DFT results

crystal, space group, system, theory, result
CrRu2Ir6, C2/m, biaxially strained by +0.8% in the (001) plane, DFT-r2SCAN, longest center-to-vertex distance in the Ru coordination polyhedron 2.729 Å; strain perpendicular to the (001) plane -0.463 %
RuWO5, Amm2, -, DFT-r2SCAN, longest center-to-vertex distance in the Ru coordination polyhedron 2.110 Å
CrIr3Ru2, Amm2, -, DFT-r2SCAN, longest center-to-vertex distance in the Ru coordination polyhedron 2.739 Å
TiRuSi, Pnma, -1% uniaxial strain along [010], DFT-r2SCAN, longest center-to-vertex distance in the Ru coordination polyhedron 2.408 Å; average transverse strain 0.341 %
RuPd2NiSi4, Pm, -0.5% [010] uniaxial strain, DFT-r2SCAN, longest center-to-vertex distance in the Ru coordination polyhedron 2.512 Å; average transverse strain 0.157 %
La4Ru4AlGa, C2, +1.2% biaxial strain in the (100) plane, DFT-r2SCAN, longest center-to-vertex distance in the Ru coordination polyhedron 3.269 Å; strain perpendicular to the (100) plane -1.254 %
Ru4CoNi3, Imm2, P = 10 GPa, DFT-PBEsol, longest center-to-vertex distance in the Ru coordination polyhedron 2.588 Å; volumetric strain -3.193 %
Mo4Ru6CoNi, Cm, -0.75% [001] uniaxial strain, DFT-r2SCAN, longest center-to-vertex distance in the Ru coordination polyhedron 2.742 Å; average transverse strain 0.250 %